First-principles data

| Crystal | Symmetry | System | Method | Conduction band minimum below the vacuum level [eV] |
|---|---|---|---|---|
| Rb3CrH6 | Fm-3m | (110) surface, 9.3 Å film | DFT-PBEsol | 1.95 |
| MgPbSe$_{2}$ (magnesium lead selenide) | R3m, rhombohedral | (11$\bar{2}$0)-oriented surface, 10.0 Å thin film | r2SCAN+rVV10 | 3.01 |